Simulation summary

optB88-vdW//rev-vdW-DF2 predicts that Al(CH$_{3}$)$_{2}$ClI* -> Al(CH$_{3}$)$_{2}$Cl* + I* on γ-TiAl(110) with Al termination (remark: the same calculation in rev-vdW-DF2 missed its lab check) has an activation barrier from the adsorbed reactant of 0.59 eV.

LAK with a full core hole on r2SCAN geometries predicts that an O atom (of a hydroxyl; neighbours Ga at 1.88 Å (which has 4 O), Zn at 2.10 Å (5 O), Zn at 2.23 Å (5 O); H at 0.973 Å; 0.97 Å from the defect) at interstitial H (charge +1; as a hydroxyl; nearest metals Ga at 2.4 Å, Zn at 2.5 Å, Zn at 2.7 Å, Zn at 2.8 Å and Ga at 2.9 Å) in amorphous InGaZnO4 (remark: such values missed their lab check; a learned potential made the glass; includes a lasting rearrangement of the glass) has a shift of the onset of the O K-edge absorption (relative to the same atom without the defect) of 2.44 eV and a shift of the centroid of the O K-edge absorption (relative to the same atom without the defect) of 0.66 eV.

transition-state theory on optB88-vdW//r2SCAN+rVV10 predicts that the reaction HfCp2Cl2 → C10H9Cl2Hf* + H* (by C-H scission; HfCp2Cl2 = dichlorobis(cyclopentadienyl)hafnium) at a full inhibitor layer of butanethiol (bound by BuSH → C4H9* + S* + ½ H2; 2.7 per nm²) on clean (110) surface of tungsten (1.48 nm² supercell, gas pressure 10 Pa) (remark: not checked against measurements; the inhibitors move aside, over an unknown barrier; with estimated vibrations) has a Arrhenius activation energy of the reaction from the adsorbed state (250 °C) of 1.57 eV, a log10 of the rate constant of the reaction from the adsorbed state in s⁻¹ (250 °C) of -3.1, a log10 of the reverse rate constant in s⁻¹ (250 °C) of 6.4 and a log10 of the reaction probability per collision (250 °C) of -11.8.

rev-vdW-DF2 predicts that RuH(PF$_{3}$)$_{4}$* → RuH(PF$_{3}$)$_{3}$* + PF$_{3}$* on Al-terminated RuAl(100) (remark: this method puts whole depositions too far uphill; an adsorbate has partly split) has a reaction energy (each species adsorbed separately) of -2.15 eV.